| formula | space group | system | method | remark | result |
|---|---|---|---|---|---|
| BiSbSe3 | - | isolated sheet | rSCAN | doubtful | valence band maximum below the vacuum level 6.03 eV |
| β-ZrSi | Cmcm | - | LDA | - | electronic density of states near the Fermi level (within about 0.2 eV) 0.284 states/eV per atom |